DFT results

[RPBE//r²SCAN+rVV10] NH2/OH/NH-terminated a-Si2N2O (1.7, 3.4 and 3.4 groups/nm², respectively), etch step (*NH)(*O)SiF2 + HF(g) + NH3(g) → (*NH)SiF3 + *OH + NH3(g) (HF breaking the Si-O back bond, with NH3 as the proton's relay; once the site has reacted with 1 HF), Si centre, initial d(Si–F) = 1.58, 1.60 Å, d(Si–O) = 1.62 Å, d(Si–N) = 1.68 Å, breaking the bond initially 1.62 Å long, 1.18 nm² cell (remark: not checked against measurements; its edge-sharing tetrahedra may be unusually reactive; one patch of a glass that a learned potential made; one site of one small amorphous model; the surface is metastable, as it has a lower form): reaction energy ΔEr (free reactants → free products) = -0.27 eV, ΔE_rxn from isolated reactants to adsorbed products (before desorption) = 0.12 eV
[DFT-r2SCAN] amorphous oxide of In and Ga in the atomic ratio 3:1, O atom (bonded to 4 In; 2.56 Å from the defect) at an O vacancy holding two H (charge 0; as two H on metals; the missing O was bonded to 4 In; nearest metals In at 2.2 Å, In at 2.2 Å, In at 2.2 Å, In at 2.4 Å and In at 3.7 Å) (remark: not checked against measurements; a learned potential made the glass; with the core hole its sign may differ): O 1s XPS binding energy shift (initial-state approximation) referenced to the mean of all O sites in the defect-free film = -0.12 eV, initial-state oxygen 1s core-electron binding energy minus that of the same atom without the defect = -0.04 eV
[LAK on r²SCAN geometries] BN in the cubic F-43m structure with 1.56% of the N atoms replaced by Si (1.3×10²¹ cm⁻³), periodic dopant array, charge state q = 0, cell fixed to the undoped r2SCAN lattice, local symmetry 3m, no SOC (remark: not checked against measurements; another form is close in energy, and other methods may prefer it): calculated centre of gravity of the lowest majority-spin impurity band in the gap above the valence-band edge = 1.25 eV, calculated bottom of the lowest-lying majority-spin impurity band within the bandgap, relative to the VBM = 1.00 eV, calculated upper edge of the lowest impurity band for majority spin in the forbidden gap relative to the valence-band top = 1.54 eV, occupancy of the lowest majority-spin impurity band in the band gap = 100 %, fraction on Si of the lowest majority-spin impurity band in the gap = 24 %, share of the lowest majority-spin impurity band in the gap residing on Si's neighboring atoms = 31 %
[DFT-r2SCAN] Ni3Si (#221), Ir solute, rich limits from the elemental reference phases or the onset of spontaneous vacancy formation, neglecting secondary compound phases (remark: this method missed its lab check): equilibrium activation energy Q for diffusion via Ni vacancies in the Ni-rich limit, measured from its lowest-energy site = 2.84 eV, activation energy for Ni-vacancy-mediated diffusion at equilibrium under Si-rich conditions, referenced to the most stable site = 2.26 eV
[TASK on r²SCAN geometries] β-Ga2O3 (C2/m) with Ta on 8.33% of the Ga sites (3.2×10²¹ cm⁻³), periodic array of neutral dopants, site beside 6 O, at the undoped r2SCAN lattice, site symmetry m, no spin-orbit coupling (remark: the same calculation in HSE06 missed its lab check; dopant states pin the Fermi level, so the carrier count is an estimate): calculated doping-induced band gap change between the host-like band edges = 0.138 eV
[rev-vdW-DF2] bare W(110) substrate, ordered monolayer of the phosphonic acid C7H9O3P (R-PO(OH)2 → RPO3H* + ½ H2, R = benzyl), 4.72 molecules/nm², 2 per cell (remark: this kind of calculation missed its lab check): coating thickness t (highest atom of the surface before coating to highest atom of the monolayer, H ignored) = 8.0 Å
[DFT-HSE06] Si-I, pair made of an Au substitutional and a Sn substitutional (AuSi–SnSi), charge 0, spin 1/2, about Cs symmetry, nucleus: Au with 3 Si at 2.36 to 2.40 Å and 1 Sn at 2.67 Å, part of the defect, 2.4 Å from the atom with the most spin (remark: transition-metal guests' couplings missed their lab check; the orbital term is left out, and may be large): ¹⁹⁷Au Fermi contact term a_iso = -31.1 MHz, b(¹⁹⁷Au) (A∥ = A_iso + 2b) = 19.6 MHz
[r²SCAN on HSE06 geometries] alpha-Al2O3 (R-3c), Ga on Al's site next to interstitial Cu, charge +2, spin 1/2, about C1 symmetry, nucleus: Al with 6 O at 1.81 to 2.00 Å and 1 Cu at 2.24 Å, 2.24 Å from the atom with the most spin (remark: the isotropic part lacks core polarization): ²⁷Al Fermi contact coupling A_iso = -5.82 MHz, axial part b of the aluminum-27 hyperfine interaction (A∥ = A_iso + 2b) = 0.83 MHz
[HSE06+D3(BJ)//r²SCAN+rVV10] Bi/wurtzite ZnO(10-10) (single adatom, bare surface), adsorption only, no surface reaction (remark: the same calculation in r2SCAN+rVV10 missed its lab check): adatom adsorption energy vs. free atom, sign chosen so that positive means bound = 1.68 eV
[DFT-HSE06] β-Si3N4 (#176), pair made of Al substituting for Si and B substituting for Si (AlSi–BSi), ground-state configuration in each charge state (remark: the pair may not be bound; the supercell may bias an open shell's anisotropy; not checked against measurements): (-1/-2) charge transition level above the VBM at -1.5% hydrostatic volume change = 1.747 eV, (-1/-2) charge transition level above the VBM at +1.5% hydrostatic volume change = 1.737 eV, defect level E(-1/-2) − Ev, (001) biaxial strain of -2% = 1.654 eV, defect level E(-1/-2) − Ev, (001) biaxial strain of +2% = 1.846 eV, CTL (-1/-2) from the valence band edge at -1% strain, [100] uniaxial loading, most favourable orientation = 1.733 eV, CTL (-1/-2) from the valence band edge at +1% strain, [100] uniaxial loading, most favourable orientation = 1.752 eV
[DFT-r2SCAN] amorphous In-Ga oxide (In:Ga = 2:1), O atom (bonded to 3 Ga; 3.58 Å from the defect) at interstitial H (charge -1; as a hydroxyl; nearest metals Ga at 2.3 Å, In at 2.4 Å, In at 2.5 Å, In at 2.7 Å and In at 2.8 Å) (remark: not checked against measurements; a learned potential made the glass; it may ionize in a larger cell; metals trap two of the electrons, and in HSE06 such forms are almost never as stable as charge +1; without the cell's charged background, about 0.2 eV higher per unit of positive charge; with the core hole its sign may differ): O 1s XPS binding energy shift (initial-state approximation) referenced to the mean of all O sites in the defect-free film = 0.67 eV, initial-state oxygen 1s core-electron binding energy minus that of the same atom without the defect = 0.00 eV
[r²SCAN+rVV10 with HSE06 band edges] ordered GeSe0.75S0.25 (#2), Ba substituting for Ge (BaGe), ordered alloy, site 2i, nearest neighbors S ×1 and Se ×2, mean distance 2.53 Å, μ set to pure-element values (remark: not checked against measurements): formation energy (EF = Eg/2) = -3.93 eV, lowest-formation-energy charge state at midgap = 0.00 e
[ωB97M-V/SMD//B3LYP-D4] second transition state in the aqueous cleavage of the Si-O bond of Si(CF3)(OH)2-OSiH3 (a cluster model of a low-k film or a silane's monolayer) by water, 3 further explicit waters, in pure water, associative path; at this point: H transfer: Wiberg bond index (WBI) for the Si-O bond to the departing group = 0.66, IAO-derived charge of the silicon center = 1.75 e, IAO charge q(O) of the leaving atom = -1.02 e
[ωB97M-V//ωB97X-D3(BJ)] homogeneous gas-phase protolytic reaction between Ga(C2H5)(NH2)2 and NH3 producing Ga(NH2)3 and C2H6: κ_Eck at 100 °C for the highest-lying TS = 9.4, κ_Eck at 200 °C for the highest-lying TS = 3.3, κ_Eck at 300 °C for the highest-lying TS = 2.1, κ_Eck at 400 °C for the highest-lying TS = 1.7
[RPBE ΔSCF on r²SCAN+rVV10 geometries] Ru(0001), with a full layer of H in fcc hollows, P atom (bonded to 3 Cl, and to Ru of the surface) of intact adsorbed PCl3, coverage 0.99 per nm² (remark: not checked against measurements): XPS chemical shift of P 2p3/2 vs. P bonded to 3 Cl in PCl3(g) (adsorbate-free surface work function added) = -2.55 eV
[HSE06 on r²SCAN geometries] amorphous oxide of In and Zn in the atomic ratio 5:1, O atom (bonded to 4 In; 2.85 Å from the defect) at an O vacancy with one H 3.4 Å away (charge -1; as H on metal; the missing O was bonded to 3 In and 1 Zn; the metals nearest to the vacant site are In at 1.7 Å, In at 2.0 Å, In at 2.4 Å, In at 2.5 Å and Zn at 3.7 Å) (remark: such values missed their lab check; a learned potential made the glass; the structure isn't a minimum in HSE06; it may ionize in a larger cell; metals trap two of the electrons, and in HSE06 such forms are almost never as stable as charge +1): ¹⁷O C_Q = -4.34 MHz
[rev-vdW-DF2] CH3C(CH2)(CH3)N* scission to CH3C(CH2)CH3* + N* on Si-terminated Mo3Si (110) precovered by 14.8 N nm⁻², lateral cell area: 1.35 nm² (remark: this method missed its lab check on clean surfaces' barriers; the surface itself rearranges; the layer rearranges into a lower form than its reference; the layer has a lower arrangement that the search missed; counts from the reactant's rearranged layer; the top may be too high, as its layer is in a higher form than the reactant's; may include a further rebuilding of the surface; no saddle, and the path may rise further): peak energy of the proposed reaction pathway with respect to the adsorbed reactant = 1.77 eV, highest energy on the proposed pathway, referenced to products adsorbed on separate slabs = 0.16 eV
[DFT-HSE06] an O vacancy with Mg in place of Hf beside it near the interface of monoclinic HfO2(001) on amorphous SiO2, 0.2 Å into the monoclinic HfO2 from interface 1 (remark: one site in one model; this method missed its lab check): Fermi contact coupling of 29Si at the atom carrying the most spin, charge state -1 = -1166.2 MHz
[DFT-r2SCAN] amorphous oxide of Ga and Zn in the atomic ratio 5:1, Ga atom (bonded to 4 O; 2.37 Å from the defect) at two interstitial H from a split H2 (charge 0; as one H on metal and a hydroxyl; the metals nearest to either H are Ga at 1.6 Å, Ga at 2.4 Å, Ga at 2.5 Å, Zn at 2.8 Å and Ga at 3.0 Å) (remark: such values missed their lab check; a learned potential made the glass): ⁷¹Ga NMR quadrupolar coupling parameter C_Q = 11.8 MHz, quadrupole asymmetry parameter η = 0.49
[RPBE//rev-vdW-DF2] reaction Rh(EtCp)(chd)* → Rh(chd)* + (EtCp)* on Rh(111) precovered with 7.6 O per nm², 1.57 nm² cell, chd: 1,3-cyclohexadiene (remark: the layer rearranges into a lower form than its reference; includes a transfer of charge that depends on the cell, and is probably overstated; the layer has a lower arrangement that the search missed; counts from the reactant's rearranged layer; the top may be too high, as its layer is in a higher form than the reactant's; the search may have missed a lower arrangement of the layer; DFT didn't follow the whole path): activation energy (Ea) relative to the adsorbed reactant state = 2.20 eV
[RPBE-D3//r²SCAN+rVV10] SiMe3Cl adsorbed on bare monoclinic ZrO2(001), molecular adsorption, coverage 0.93 nm⁻² (remark: not checked against measurements; the surface is metastable, as it has a lower form; at best metastable, as a reacted form is lower in r2SCAN+rVV10; a bond of the surface opens): binding energy to the surface (negative if bound) = -0.94 eV
[r²SCAN+rVV10] a free-standing (010) film of 6 cation layers cut from polar orthorhombic (Pca21) ZrO2, polar axis c, 2×1 cell, bare, doped with 2 Y for Zr and 1 O vacancy per 54 Å² cell, dopants in the middle layers (remark: not checked against measurements; the doped film is only metastable; the k-mesh can miss a band edge): ionisation energy on the higher-vacuum-level side = 8.00 eV, IE (lower-E_vac face) = 7.87 eV, E_vac − E_CBM at the surface with the higher vacuum level = 4.42 eV, electron affinity of the surface with the lower vacuum level = 4.29 eV, calculated band gap (counting any surface states) = 3.58 eV
[PBEsol on HSE06 geometries] wurtzite GaN, Ag substituting for Ga (AgGa), charge 0, spin 1, about Cs symmetry, nucleus: Ga with 4 N at 1.94 to 1.95 Å, 1.94 Å from the atom with the most spin, mean of 2 alike, the higher in axial coupling's size of 2 such (remark: the isotropic part lacks core polarization): isotropic hf interaction constant a of ⁶⁹Ga = -20.8 MHz, Ga-69 dipolar hyperfine constant A_dip (A∥ = A_iso + 2A_dip) = 1.26 MHz
[DFT-r2SCAN] alpha-quartz SiO2 (P3221), Al on Si's site next to interstitial K, in its lowest form at each charge (remark: depends on the cell's size; not checked against measurements): V_rel (q = 0) = 44.2 Å3, dE_f/dε for biaxial strain in the (001) plane, tension positive, q = 0 = -213 meV/%, lowest slope of formation energy vs. tensile strain among defect orientations, uniaxial stress along [100], charge 0 = -124 meV/%, strain derivative of the defect formation energy for uniaxial stress along [100] (tensile strain positive), charge state 0, maximum over defect orientations = -66 meV/%
[DFT-r2SCAN] interstitial O atom at the asymmetrical (3 -4 0)/(2 -11 10) boundary of a Σ75 (52.2°) bicrystal of CsCl-type NiAl, MLFF-screened site, rank 128 out of 141 counting from the most stable, areal solute concentration 0.81 atoms/nm² (remark: not checked against measurements; counted from an added atom in the bulk, though it's lower there on a host's site; may depend on the cell's size): segregation energy from an interstitial site in bulk NiAl (negative if bound) = -0.13 eV
[r²SCAN on r²SCAN+rVV10 geometries] non-crystalline HfO2 carrying 6.7 OH per nm² of surface, intact adsorbed AlHMe2, θ = 0.84 nm⁻² (remark: one small patch, and a learned potential made the glass): vacuum level with the adsorbate relative to that of the adsorbate-free surface = 0.29 eV
[r²SCAN molecular dynamics] AlF3, PKA on the Al sublattice, α-AlF3, 6-fold F-coordinated knock-on atom, 176-atom supercell, 0 K, kick direction about 3° from [0001], 52° from the nearest bond, impact parameter 1.4 Å to the F atom 1.1 Å ahead, a single 9.09 eV recoil event: PKA displacement at t = 35.54 fs = 1.42 Å, PKA displacement at t = 55.97 fs = 1.58 Å, PKA displacement at t = 80.49 fs = 1.69 Å, PKA displacement at t = 121.35 fs = 1.76 Å, PKA displacement at t = 182.65 fs = 1.96 Å
[ωB97M-V/SMD//B3LYP-D4] wet-chemical scission of the organosilicate low-k model compound Si(OH)2F–CH3 at its Si–C bond by two molecules of HF in aqueous medium, associative reaction path, 1 M etchant as a preformed complex, 3 added explicit waters (remark: this method missed its lab check): ΔEel(separated reactants → product complex) = -140.2 kJ mol⁻¹
[HSE06 on r²SCAN geometries] amorphous oxide of In and Zn in the atomic ratio 1:2, O atom (bonded to 1 In and 3 Zn; 4.00 Å from the defect) at interstitial H (charge +1; as a hydroxyl; nearest metals Zn at 2.4 Å, Zn at 2.5 Å, In at 2.7 Å, In at 2.7 Å and Zn at 3.0 Å) (remark: such values missed their lab check; a learned potential made the glass): ¹⁷O C_Q = -1.47 MHz
[DFT-HSE06] 4H-SiC (#186), pair made of O substituting for C and Sc substituting for Si (OC–ScSi), 4H polytype, charge 0, spin 1/2, on the hexagonal site of C and the quasi-cubic site of Si, about C1 symmetry, nucleus: C with 4 Si at 1.86 to 1.89 Å, 1.86 Å from the atom with the most spin, the lower in isotropic coupling's size of 2 such: smallest-magnitude principal component of the carbon-13 HFC tensor = 16.4 MHz, A(¹³C) principal value (second largest in magnitude) = 16.8 MHz, principal ¹³C hyperfine coupling constant of largest magnitude = 32.3 MHz, core polarisation term of the ¹³C isotropic HFCC = -4.16 MHz
[RPBE] Th diffusion along the coincidence interface of Ir(111) with N-terminated wurtzite AlN(000-1), matched at 4:3 surface cells, rotated by 30°, AlN strained by 1% and 1% (remark: the same calculation in r2SCAN missed its lab check; an idealized interface): vacancy-mediated migration barrier of substitutional Th on Ir sites along [-101], as an Th–vacancy pair = 2.93 eV, vacancy-mediated migration barrier of substitutional Th on Ir sites along [1-21], as an Th–vacancy pair = 2.93 eV
[DFT-PBEsol] WSi2, (4 3 -1) surface plane, C11b structure, unreconstructed, vicinal to (110), second lowest-energy step-edge termination in PBEsol at chemical potentials midway between the elemental limits, least-coordinated atom Si (5 neighbours), 1 excess Si atom per period relative to bulk and terraces (remark: not checked against measurements): work function = 4.66 eV